SF4/α-cristobalite SiO2(101), surface groups: 2.4 OSiMe3 nm⁻² + 2.4 OH nm⁻² (adsorbed without dissociation, 0.61/nm²) was studied in r²SCAN+rVV10 (remark: distant slab atoms move, so it may depend on the cell's size; one of several forms of this termination; at best metastable, as a reacted form is lower in r2SCAN+rVV10), where its shortest hydrogen bond (O-H···F, from the surface's H to the acceptor) equals 1.74 Å and its largest change in S-F bond length on adsorption equals 0.093 Å.

Within r²SCAN+rVV10, SiMe3(OH) adsorbed on hydroxylated α-Al2O3(0001), with 15.3 bridging OH per nm² (adsorbed without dissociation, 0.73/nm²) is found to have a shortest hydrogen bond (O-H···O, from the adsorbate's H to the acceptor) of 1.58 Å and a largest change in O-H bond length on adsorption of 0.047 Å.

HfCp2Cl2 adsorbed on TiN(111), with a full layer of NH in the places of the next N (adsorbed without dissociation, 1.08/nm²) was studied in r²SCAN+rVV10 (remark: an idealized termination), where its shortest hydrogen bond (N-H···Cl, from the surface's H to the acceptor) equals 2.57 Å, its largest change in Hf-C bond length on adsorption equals 0.042 Å, its largest change in Hf-Cl bond length on adsorption equals 0.023 Å and its largest change in C-C bond length on adsorption equals 0.012 Å.